DFT results

Crystal; Symmetry; Case; Theory; Remark; Oxygen-17 hyperfine interaction tensor eigenvalue closest to zero [MHz]; Intermediate-magnitude principal value of the ¹⁷O hyperfine tensor [MHz]; Largest-magnitude principal value of the ¹⁷O hyperfine tensor [MHz]; Core contribution to the ¹⁷O Fermi contact term [MHz]
MgO; Fm-3m; Cu substituting for Mg, charge 0, spin 1/2, about D4h symmetry, nucleus: O with 5 Mg at 2.06 to 2.10 Å and 1 Cu at 2.16 Å, 2.16 Å from the atom with the most spin, mean of 4 alike; HSE06; -; -4.63; -4.65; -18.5; 3.07
monoclinic O₂Zr; P2₁/c; Ge substituting for Zr paired with Si substituting for Zr, charge +1, spin 1/2, about C1 symmetry, nucleus: O with 3 Zr at 2.03 to 2.21 Å, 2.79 Å from the atom with the most spin; HSE06; -; -0.04; -0.19; -13.0; 3.48
alpha-Al₂O₃; R-3c; Hf substituting for Al paired with the Al vacancy, charge +2, spin 2, about C1 symmetry, nucleus: O with 3 Al at 1.89 to 1.96 Å, 3.22 Å from the atom with the most spin; HSE06; the ground state is unsure; 17.6; 18.4; -74.5; 26.1
α-quartz GeO2; P3121; Al on Ge's site next to a vacancy of O, charge 0, spin 1/2, about C1 symmetry, nucleus: O with 2 Ge at 1.74 to 1.78 Å, 1.78 Å from the atom with the most spin; HSE06; -; -6.07; -6.98; -72.8; 18.3